According to MACE-MPA-0 (machine-learned potential), Nb3B4 [Immm] (-2.4% biaxial strain in the (100) plane) has an energy relative to the unstrained cell of 24.91 meV/atom and a mean in-plane stress, positive in tension of -16.42 GPa.

At the rVV10 level, W3MoS4O4 [Pm, No. 6] (-3% uniaxial strain along [100], other dimensions held) shows an energy relative to the unstrained cell of 14.56 meV/atom and a uniaxial stress, positive in tension of -10.63 GPa.

According to PET-MAD-S 1.6 (machine-learned potential), Cr2Co [Fd-3m, No. 227] (-1.5% biaxial strain in the (111) plane, other dimensions held) has an energy relative to the unstrained cell of 9.288 meV/atom and a mean in-plane stress, positive in tension of -9.218 GPa.

According to BLYP, Cs3PS3 [R3m, No. 160] (+0.75% uniaxial strain along [1-100]) (remark: doubtful: it relaxed to a cell whose proportions differ from the given one's by over 8%) has an energy relative to the unstrained cell of 0.006 meV/atom and a uniaxial stress, positive in tension of 0.034 GPa.

At the r2SCAN+rVV10 level, In3Al2P4Sb [R3m] (+4.5% biaxial strain in the (0001) plane) shows an energy relative to the unstrained cell of 41.76 meV/atom and a mean in-plane stress, positive in tension of 5.559 GPa.

According to r2SCAN meta-GGA, ScInN2 [P-4m2, No. 115] (+1.5% uniaxial strain along [001], other dimensions held) has an energy relative to the unstrained cell of 1.576 meV/atom and a uniaxial stress, positive in tension of 2.556 GPa.

At the DFT (PBEsol) level, SrZnOTe [P63mc] (+1.5% biaxial strain in the (10-10) plane) shows an energy relative to the unstrained cell of 2.700 meV/atom and a mean in-plane stress, positive in tension of 1.238 GPa.

At the PET-MAD-S 1.6 (machine-learned potential) level, CaZrHf2O7 [C2, No. 5] (+2% biaxial strain in the (001) plane, other dimensions held) shows an energy relative to the unstrained cell of 10.09 meV/atom and a mean in-plane stress, positive in tension of 5.071 GPa.

According to rVV10, InSbSe3 [Cmc21, No. 36] (+1.5% uniaxial strain along [100]) has an energy relative to the unstrained cell of 1.103 meV/atom and a uniaxial stress, positive in tension of 0.834 GPa.

At the DFT (PBEsol) level, ferroelectric LiNbO3 [R3c, No. 161] (-0.5% biaxial strain in the (11-20) plane) shows an energy relative to the unstrained cell of 0.404 meV/atom and a mean in-plane stress, positive in tension of -1.248 GPa.

According to PET-MAD-S 1.6 (machine-learned potential), B4P3Sb [Amm2, No. 38] (+1.5% uniaxial strain along [001]) has an energy relative to the unstrained cell of 2.225 meV/atom and a uniaxial stress, positive in tension of 3.695 GPa.

According to r2SCAN meta-GGA, AlB2N3 [I-4m2, No. 119] (+1% biaxial strain in the (001) plane) has an energy relative to the unstrained cell of 2.611 meV/atom and a mean in-plane stress, positive in tension of 6.129 GPa.

According to rMS-RPBEl, HfPtPdCu [I-4m2, No. 119] (+2.4% biaxial strain in the (001) plane) (remark: doubtful) has an energy relative to the unstrained cell of 12.70 meV/atom.

At the SevenNet-l3i5 (machine-learned potential) level, Nb2V3Fe [R-3m, No. 166] (+3% biaxial strain in the (0001) plane) shows an energy relative to the unstrained cell of 16.64 meV/atom and a mean in-plane stress, positive in tension of 6.192 GPa.

According to PET-OMat-S (machine-learned potential), CsRbHCl [R3m, No. 160] (-0.8% biaxial strain in the (0001) plane) has an energy relative to the unstrained cell of 0.263 meV/atom and a mean in-plane stress, positive in tension of -0.153 GPa.

At the DFT-LDA level, sphalerite ZnSe (+1.5% uniaxial strain along [001]) shows an energy relative to the unstrained cell of 0.808 meV/atom and a uniaxial stress, positive in tension of 0.819 GPa.

According to r2SCAN meta-GGA, K2NiF4-type Ba2SnO4 (-0.5% uniaxial strain along [001]) has an energy relative to the unstrained cell of 0.223 meV/atom and a uniaxial stress, positive in tension of -0.815 GPa.

According to optB88-vdW, K3Zn2F7 [I4/mmm] (+0.8% biaxial strain in the (100) plane) has an energy relative to the unstrained cell of 0.832 meV/atom and a mean in-plane stress, positive in tension of 0.973 GPa.

At the r2SCAN+D3(BJ) level, InAlS3 [R3m] (+2.25% biaxial strain in the (0001) plane) shows an energy relative to the unstrained cell of 9.553 meV/atom and a mean in-plane stress, positive in tension of 3.087 GPa.

According to HSE06 hybrid DFT, CdHg4SeTe4 [R3m, No. 160] (+1.5% biaxial strain in the (11-20) plane) has an energy relative to the unstrained cell of 3.307 meV/atom and a mean in-plane stress, positive in tension of 1.052 GPa.

According to r2SCAN+D3(BJ), tetragonal YNbO4 [I41/a] (+0.75% uniaxial strain along [001]) has an energy relative to the unstrained cell of 0.420 meV/atom and a uniaxial stress, positive in tension of 1.457 GPa.

At the DFT-LDA level, Sr5MgO6 [C2/m, No. 12] (+1% biaxial strain in the (100) plane) shows an energy relative to the unstrained cell of 1.985 meV/atom and a mean in-plane stress, positive in tension of 2.054 GPa.

According to Hartree-Fock, NaSbSe2 [R-3m, No. 166] (+1.5% biaxial strain in the (11-20) plane, other dimensions held) has an energy relative to the unstrained cell of 3.288 meV/atom and a mean in-plane stress, positive in tension of 1.222 GPa.

At the r2SCAN meta-GGA level, InGa2AlP4 [P-42m, No. 111] (+1% biaxial strain in the (001) plane) shows an energy relative to the unstrained cell of 1.700 meV/atom and a mean in-plane stress, positive in tension of 1.290 GPa.

At the DFT (PBEsol) level, LiHfIrGe [F-43m] (+3% shear strain between [001] and [110]) shows an energy relative to the unstrained cell of 4.554 meV/atom and a shear stress of 3.280 GPa.

According to DFT (PBEsol), Sc2Se3 [Immm, No. 71] (-0.5% uniaxial strain along [010]) has an energy relative to the unstrained cell of 0.326 meV/atom and a uniaxial stress, positive in tension of -0.785 GPa.

At the r2SCAN+D3(BJ)-ATM level, AgNCO [P21/m] (-4.5% uniaxial strain along [100], other dimensions held) shows an energy relative to the unstrained cell of 3.402 meV/atom and a uniaxial stress, positive in tension of -1.861 GPa.

According to AM05, Ga2Se2Te [I41md, No. 109] (+1% uniaxial strain along [001]) has an energy relative to the unstrained cell of 0.234 meV/atom and a uniaxial stress, positive in tension of 0.356 GPa.

According to TM, TaNbSi2C4 [P3m1, No. 156] (-4.5% biaxial strain in the (10-10) plane) has an energy relative to the unstrained cell of 70.89 meV/atom and a mean in-plane stress, positive in tension of -21.66 GPa.

According to PBEsol+D3, CdMg3ZnS2Te3 [Cm, No. 8] (-2.4% biaxial strain in the (001) plane, other dimensions held) has an energy relative to the unstrained cell of 11.34 meV/atom and a mean in-plane stress, positive in tension of -2.926 GPa.

At the r2SCAN+D3(BJ)-ATM level, LuCuO2 [R-3m, No. 166] (+2% biaxial strain in the (10-10) plane) shows an energy relative to the unstrained cell of 10.24 meV/atom and a mean in-plane stress, positive in tension of 5.583 GPa.

According to DFT (PBEsol), Si4C3Ge [Pmm2, No. 25] (+2% biaxial strain in the (001) plane, other dimensions held) (remark: doubtful) has an energy relative to the unstrained cell of 11.41 meV/atom.